Computed values

With r2SCAN, we obtain for hexagonal AlV3N4 (No. 194) a bulk modulus of 334 GPa.

Calculations on TlSb (F-43m) with r2SCAN+rVV10 yield a density of 7.34 g/cm³, a cohesive energy of 2.42 eV/atom and a states at Fermi level of 0.074 per eV per atom.

Calculations on monoclinic AgCo2O4 (No. 12) with r2SCAN+U yield a volume of 11 Å³/atom.

Calculations on triclinic Na12Mg2W3O17 (No. 2) with r2SCAN+rVV10 yield a bulk modulus of 86 GPa.